* (O2)_i in amorphous In–Ga–Zn–O (In:Ga:Zn = 3:2:1), for E_F at the CB minimum and a reservoir of O2 gas, at the edge of a void where it settles at charge 0 as triplet O2 with a 2.50 Å O–In bond, the remaining O having zero metal coordination: HSE06 (relaxed in HSE06) (remark: a learned potential made the glass; not checked against measurements, and a related check on crystals missed; without dispersion; one site in one model) formation energy in charge state -1 0.58 eV, formation energy in charge state -2 0.10 eV
* gaseous Ga(AsH3)⁻, triplet, anion of: (arsine)gallium: PBE0-D3(BJ)//ωB97X-D3(BJ) (remark: the singlet is spin-contaminated, so the true gap is probably about twice this) singlet–triplet electronic energy gap (E_S − E_T) 0.16 eV
* adsorbed Li atom (Li_ad) on free-standing monolayer 1T-PtSe2: HSE06 favored charge state with the Fermi energy at the gap centre 1 e, largest stable q (signed) 1 e, lowest stable charge state -1 e
* In-Ga-Zn oxide (amorphous, 1:3:6 metal atomic ratio), O atom (bonded to 1 In and 2 Ga; 3.32 Å from the defect) at interstitial H (charge +1; as a hydroxyl; nearest metals Ga at 2.3 Å, Zn at 2.5 Å, In at 2.6 Å, In at 2.9 Å and Ga at 2.9 Å): r2SCAN (remark: not checked against measurements; a learned potential made the glass; without the cell's charged background, about 0.2 eV higher per unit of positive charge; with the core hole its sign may differ) initial-state chemical shift of the O 1s binding energy from its mean in the defect-free film 0.20 eV, O 1s BE shift (initial state only, same atom, defective minus pristine) 0.22 eV
* AlEt3 adsorbed on a free monolayer of h-BN, molecular adsorbate, areal density 0.74 nm⁻²: ωB97M-V//r2SCAN+rVV10 (remark: not checked against measurements; counts from the monomer, though the vapour can be largely dimers) adsorption energy E_ads (negative = exothermic) -0.83 eV
* bare cubic TaN(100), distorted, surface Ta atom (bonded to 5 N, and to N of the adsorbate; 0.4 Å below the adsorbate-free surface's top heavy atom; one of 2 alike) beside intact adsorbed HfCp(NMe2)3, coverage 0.65 per nm²: RPBE ΔSCF on r2SCAN+rVV10 geometries (remark: its lab check passed, but had no case like this; the thin slab distorts; the surface is metastable, as it has a lower form; the slab is probably too thin, so it may be 0.4 eV off; its calibration, in a metal, may not carry over; a bond of the surface opens) binding energy of the Ta 4f7/2 photoemission line (zero at the Fermi level, calibrated using one measured line) 23.69 eV
* S vacancy near the interface of amorphous SiO2 on monolayer MoS2, distance to interface 1 = 1.5 Å, in 1L-MoS2: HSE06+D3(BJ) (remark: one site in one model; one charge is only metastable; a nearby site is lower; a lower state of another sort isn't counted; includes a wider rearrangement of the stack; a broken-symmetry spin state; this method missed its lab check) E_t − E_V (-1/-2, ML MoS2) 2.13 eV
* an intermediate of the gas-phase ligand exchange WCl6 + BH3 → WHCl5 + BH2Cl, singlet, with both the old and the new bonds: PW6B95-D3(BJ)//ωB97X-D3(BJ) (remark: not checked against measurements) H − H(separated reactants) at 298 K -54.7 kJ mol⁻¹
* fcc Al(111) surface with one Cl adatom per surface cell, surface cell area 111 Å²: r2SCAN + Boltzmann transport (remark: this method missed its lab check) complement of the specularity parameter, 1 - p (0 for specular scattering) 0.494, thickness-normalized surface resistivity contribution, Δρ·t per surface, thick film 4.68 μΩ cm nm, diffuse scattering cross-section per defect, σ_diff 2.0 Å², excess ρ·t over the clean surface for a normalized defect density of 1 nm⁻² 0.19 μΩ cm nm
* slab model of the orthorhombic Pca21 Hf0.5Zr0.5O2 (010) surface (free-standing, 6 cation layers), polar c axis, layer-by-layer Hf/Zr ordering, 4 adsorbed H2O per face per 27 Å² surface unit cell: HSE06 on r2SCAN+rVV10 geometries (remark: not checked against measurements; some molecules are loosely bound and turn easily; sensitive to the arrangement of H) magnitude of the vacuum potential step across the slab 0.01 eV, ionisation energy minus that of the adsorbate-free film (taken from the bulk valence band edge, mean of both sides) 0.14 eV
* gaseous WCpH, name: (cyclopentadienyl)hydridotungsten: r2SCAN-D4//ωB97X-D3(BJ) (remark: not checked against measurements) vertical IP 6.43 eV, AIE 6.27 eV, electron affinity (vertical) 0.69 eV, EA_ad 0.74 eV, vertical detachment energy of the anion 0.72 eV
* amorphous Si42C10O64 cell representing H-free SiOC with 9 at.% C, one Xe atom: r2SCAN+rVV10 (remark: not checked against measurements; the glass is a bond-switching model) binding energy at the deepest site in the host (free gas as zero, negative if bound, median across 5 cells) -0.42 eV, ZPE-corrected solution energy at the most stable site (relative to the free gas, negative if bound, median of 5 cells) -0.41 eV
* the reaction SiClI3* → SiClI2* + I* on Ni/Si-terminated NiSi(111): optB88-vdW//rev-vdW-DF2 (remark: the same calculation in rev-vdW-DF2 missed its lab check; the saddle is mainly another motion than the bond's breaking) E_a from the adsorbed reactant 0.12 eV, TS energy vs. gas-phase reactant -0.75 eV
* Zn2SnO4 (dizinc stannate) (No. 91), Cl in an interstitial position: DD-RSH-CAM (remark: a lower state may be missing; a further charge may be stable; the carriers may be the host's own; a charge may not be stable; this method missed its lab check) upper limit of the stable charge-state range 3 e
* O in place of one Ru atom in the top plane of the Ru(10-10) surface, O relaxes off the site: RPBE on rescaled rev-vdW-DF2 geometries (remark: the same calculation in rev-vdW-DF2 missed its lab check on pure metals; metastable, as the impurity lies lower away from the site) formation energy of substitutional O on the Ru site relative to H2O(g) − H2(g) and Ru(s) 0.96 eV, segregation energy E_seg with respect to the same type of site at a depth of 4.6 Å (negative if this site is favoured) -3.04 eV
* transition state for the gas-phase ligand-exchange reaction TiF4 + SiH2Cl2 → TiClF3 + SiH2ClF, reaction path with 2S+1 = 1: ωB97X-D3(BJ) imaginary frequency magnitude 169 cm-1, net Hirshfeld charge on the first reactant moiety -0.05 e
* gaseous TiCl4(AsH3)⁻, doublet, anion of: (arsine)tetrachlorotitanium: ωB97X-D3(BJ) E_ZPE 0.801 eV
* CH2CH* → CH2* + CH* on Ir(211): rev-vdW-DF2 (remark: not checked against measurements) reaction energy with each species adsorbed separately -0.21 eV
* amorphous Al2O3 with 7.2 OH per nm², reaction Ti(NMe2)4 → TiC8H24N4(H)* (in which the surface's O-H bond parts, with what it took from the surface in brackets; Ti(NMe2)4 = tetrakis(dimethylamido)titanium), 1.11 nm² cell: optB88-vdW//r2SCAN+rVV10 (remark: not checked against measurements; one patch of a glass that a learned potential made; the slab has a lower form) reaction energy with the products still adsorbed, referenced to the separated reactants -2.28 eV
* clean TiO2 anatase (101), reaction MoO2Cl* → MoO2* + Cl* (further dissociation; following MoO2Cl2 → MoO2Cl* + Cl*; the grafted Mo is bonded to two O of the surface), 1.16 nm² surface cell: r2SCAN+rVV10 change in activation barrier due to zero-point energy -0.01 eV, ΔE_ZPE of the reaction 0.00 eV
* Pt(111) with a terrace O density of 3.7 per nm², etch step *PtO + *O → PtO2(g) (the Pt is an adatom, and takes O from the terrace), 1.07 nm² surface cell: rev-vdW-DF2//r2SCAN+rVV10 (remark: not checked against measurements; a structure isn't fully relaxed; its electronic state is in doubt) negative of the adsorption energy of the gaseous product in its most stable adsorbed form found 2.41 eV
* amorphous Ga2O3, O atom (bonded to 3 Ga; 2.82 Å from the defect) (the higher in coupling of 2 such) at an O vacancy (charge 0; the missing O was bonded to 3 Ga; nearest metals Ga at 1.4 Å, Ga at 1.6 Å, Ga at 2.1 Å, Ga at 3.0 Å and Ga at 3.4 Å): HSE06 on r2SCAN geometries (remark: such values missed their lab check; a learned potential made the glass) electric quadrupole coupling constant C_Q of the O-17 nucleus 6.05 MHz
* nitrided SiO2/Si(001), added Se atom (bonded to 2 Si at 2.22 Å with an angle of 105°; 2.1 Å into the amorphous SiO2 from the interface) at an N dangling bond (backed by two Si) with Se in place of the N (charge 0; 2.1 Å into the amorphous SiO2 from the interface) in a stack: HSE06 ΔSCF (remark: atoms' shifts narrowly missed their lab check; one small model of the interface) difference of the Se 3d binding energy from that of gaseous H2Se (the solid's counted from the valence band maximum of Si, and the gas's from the vacuum level) -8.19 eV
* gaseous SiMeCl, name: chloro(methyl)silicon: ωB97M-V//ωB97X-D3(BJ) Si 3p component of the MO hosting the attached electron after geometry relaxation of the anion 88 %, Cl 3p component of the MO hosting the attached electron after geometry relaxation of the anion 6 %, rms radius of the anion orbital holding the extra electron after geometry relaxation 2.0 Å